monoclinic ZrO2, Ti substitutional on Zr adjacent to a vacant O site, charge -1, spin 1/2, on the O site with 3 Zr at a mean 2.09 Å, about C1 symmetry, nucleus: O with 3 Zr at 2.12 to 2.26 Å and 1 Ti at 2.18 Å, 2.18 Å from the atom with the most spin
functional: r2SCAN on HSE06 geometries
remark: the sign means little, as η is near 1
¹⁷O quadrupole coupling constant: 0.72 MHz

monoclinic HfO2, Sc substitutional on Hf adjacent to H in an interstitial position, charge +1, spin 1/2, about C1 symmetry, nucleus: O with 3 Hf at 2.02 to 2.21 Å, 2.74 Å from the atom with the most spin
functional: r2SCAN on HSE06 geometries
¹⁷O quadrupole coupling constant: -1.02 MHz
Voronoi spin population of the atom: 0.071 electrons

alpha-Al2O3 [R-3c], Cl substitutional on O adjacent to a F substitutional on O, charge +1, spin 1/2, about C1 symmetry, nucleus: O with 4 Al at 1.87 to 1.99 Å, 3.9 Å from the atom with the most spin
functional: PBEsol on HSE06 geometries
remark: this charge is never the stable one; the sign means little, as η is near 1
¹⁷O quadrupole coupling constant: 2.47 MHz

zircon-type HfSiO4, Ge substitutional on Hf, charge +1, spin 1/2, about C1 symmetry, nucleus: O with 1 Si at 1.68 Å, 1 Ge at 1.93 Å and 1 Hf at 2.37 Å, 2.62 Å from the atom with the most spin
functional: DD-PBE0 on HSE06 geometries
remark: the sign means little, as η is near 1
¹⁷O quadrupole coupling constant: -6.26 MHz

α-quartz SiO2 [P3221], Al on Si's site next to S on O's site, charge 0, spin 1/2, about C1 symmetry, nucleus: O with 2 Si at 1.61 to 1.62 Å, 3.36 Å from the atom with the most spin
functional: r2SCAN on HSE06 geometries
¹⁷O quadrupole coupling constant: -5.08 MHz
Voronoi spin population of the atom: 0.013 electrons

rutile SnO2 [P4_2/mnm], Y substitutional on Sn, charge +1, spin 1, about C2v symmetry, nucleus: O with 2 Sn at 2.04 Å and 1 Y at 2.18 Å, 3.01 Å from the atom with the most spin, mean of 2 alike
functional: r2SCAN on HSE06 geometries
remark: the sign means little, as η is near 1
¹⁷O quadrupole coupling constant: 4.33 MHz

ordered Hf0.5Zr0.5O2 [Pc], Sc substitutional on Hf adjacent to an Y substitutional on Hf, polar orthorhombic phase, Hf and Zr in alternate (001) planes, charge -1, spin 1/2, about C1 symmetry, nucleus: O with 2 Zr at 2.05 to 2.17 Å and 1 Hf at 2.16 Å, 2.82 Å from the atom with the most spin
functional: r2SCAN on HSE06 geometries
remark: this charge is never the stable one
¹⁷O quadrupole coupling constant: 1.81 MHz
Voronoi spin population of the atom: 0.016 electrons

beta-Ga2O3 [C2/m], Nb on Ga's site, charge +1, spin 1/2, on the Ga site with 6 O at a mean 2.00 Å, about Cs symmetry, nucleus: O with 2 Ga at 1.85 to 1.97 Å and 1 Nb at 2.00 Å, 2.0 Å from the atom with the most spin, mean of 2 alike
functional: r2SCAN on HSE06 geometries
¹⁷O quadrupole coupling constant: -3.00 MHz
Voronoi spin population of the atom: 0.042 electrons

MgO [Fm-3m], Li on Mg's site next to N on O's site, charge 0, spin 1, about C2v symmetry, nucleus: O with 6 Mg at 2.09 to 2.13 Å, 2.96 Å from the atom with the most spin, mean of 4 alike
functional: r2SCAN on HSE06 geometries
remark: the sign means little, as η is near 1
¹⁷O quadrupole coupling constant: -0.56 MHz